DFT results

Calculations on the reaction Ru(PhEt)(chd)* + O* → Ru(PhEt)* + cyclo[CH(O)CH2CH2CHCHCH]* on Ru(10-15) (PhEt: ethylbenzene, chd: 1,3-cyclohexadiene) with harmonic transition-state theory on optB88-vdW//rev-vdW-DF2 (remark: the same calculation in rev-vdW-DF2 missed its lab check on barriers; a bond is so stretched that an adsorbate may be little more than its pieces; the barrier may be far too high, as the path may not begin at the reactant's lowest pose; the path may not begin at the reactant's pose; DFT didn't follow the whole path) yield a log10 k_fwd (s⁻¹ per site, unit coverages) at 200 °C of -21.6, a log10 k_fwd (s⁻¹ per site, unit coverages) at 300 °C of -15.6 and a log10 k_fwd (s⁻¹ per site, unit coverages) at 400 °C of -11.4. Calculations on splitting of chemisorbed HCl into chlorine and hydrogen adatoms on Mo(321) pre-covered by chlorine at 9.0 atoms/nm² (surface cell area 1.11 nm²) with harmonic transition-state theory on rev-vdW-DF2 (remark: this method missed its lab check on clean surfaces' barriers; the layer rearranges into a higher form than its reference, and a lower one may exist; the saddle is mainly another motion than the bond's breaking) yield a log10(k1/s⁻¹), forward step, T = 200 °C of 6.4, a log10(k1/s⁻¹), forward step, T = 300 °C of 7.4, a log10(k1/s⁻¹), forward step, T = 400 °C of 8.2, a log10 of the backward rate constant in site⁻¹ s⁻¹ at 300 °C and unit coverages of -1.7 and a log10 of the reactive sticking coefficient at 300 °C, neglecting site blocking by the layer of -5.0.